Computed values

ωB97X-D3(BJ) run on gaseous Sn(iPr)⁻, triplet, anion of: isopropyltin finished: Hirshfeld charge on the Sn atom = -0.56 e, Hirshfeld charge on the isopropyl ligand = -0.44 e, Hirshfeld spin population on the Sn atom = 1.78, Hirshfeld spin population on the isopropyl ligand = 0.22